formula  symmetry  case  theory  CBM depth below vacuum [eV]
(110) monoclinic SnSeTe surface  #12  3.8 Å slab  DFT (PBEsol)  4.70